Calculated properties

Formula; Method; Remark; Minimum energy thermochemically required for the reaction at 0 K [eV]
the gas-phase dissociative ionization e⁻ + SnF(OH)2 → Sn(OH)2⁺ + F + 2 e⁻; PBE0-D3(BJ)//ωB97X-D3(BJ); not checked against measurements; 12.20